First-principles data

formula, case, theory, remark, "modification-induced vacuum level shift, measured against the potential deep inside the slab [eV]"
"hydroxylated rutile SnO2 (110) surface (4.7 terminal OH/nm², 4.7 bridging OH/nm²) after Br substitution of 0.8 OH/nm²", 1.29 nm² slab cell, RPBE//r2SCAN+rVV10, sensitive to the slab's thickness, 0.17
"GaN(0001), with OH on three in four of the top Ga atoms and H2O on the rest, after adsorbing 7.6 HCl per nm²", 1.05 nm² cell, HSE06//r2SCAN+rVV10, "a rebuilt layer, which a real surface needn't reach; the polar slab has an unscreened field; the starting surface has a lower form", 1.33
"initially bare tetragonal SrTiO3(001), SrO-ended, after replacing 2.5 O per nm² by S", 1.21 nm² slab cell, r2SCAN+rVV10, -, 1.89
"(000-1) face of 4H-SiC with one H on each top C atom, after adsorbing 6.1 HCl units per nm²", 0.98 nm² slab cell, HSE06//r2SCAN+rVV10, "a rebuilt layer, which a real surface needn't reach; on the hexagonally stacked one of this polytype's two terraces; r2SCAN+rVV10 missed its lab check on level shifts", 1.49
"Ge(110), with one H on each top Ge atom, after adsorbing 1.5 O per nm²", 1.36 nm² cell, RPBE//r2SCAN+rVV10, r2SCAN+rVV10 missed its lab check on level shifts, 0.25
rearranged bare monoclinic ZrO2(001) after replacement of 0.9 O/nm² with 2 Br each, 1.07 nm² slab cell, RPBE//r2SCAN+rVV10, -, 0.33
"HF-adsorbed a-HfO2 (15.1 HF/nm², initially bare surface)", 1.20 nm² slab cell, RPBE//r2SCAN+rVV10, "a rebuilt layer, which a real surface needn't reach; one patch of a glass that a learned potential made", 0.13
initially clean a-Al2O3 after O → 2 F exchange at 5.4 O sites per nm², 1.11 nm² slab cell, RPBE//r2SCAN+rVV10, "a rebuilt layer, which a real surface needn't reach; one patch of a glass that a learned potential made; the slab may be too thin", 1.67
initially pristine α-quartz SiO2(0001) siloxane surface in which 4.9 oxygen atoms per nm² have each been exchanged for 2 Cl, 1.44 nm² slab cell, HSE06//r2SCAN+rVV10, "a rebuilt layer, which a real surface needn't reach", 0.06
"initially bare Si(111), with adatoms and rest atoms (2×2), after adsorbing 3.9 Cl per nm²", 1.53 nm² cell, rev-vdW-DF2//r2SCAN+rVV10, r2SCAN+rVV10 missed its lab check on level shifts, 0.52
"initially bare anatase TiO2(001), after replacing 0.8 O per nm² by S", 1.28 nm² cell, RPBE//r2SCAN+rVV10, the starting surface has a lower form, 0.34
"initially bare diamond(100), with symmetric dimers (2×1), after adsorbing 11.9 HF per nm²", 1.01 nm² slab cell, rev-vdW-DF2//r2SCAN+rVV10, r2SCAN+rVV10 missed its lab check on level shifts; r2SCAN+rVV10's magnetism here may be an artefact, 0.12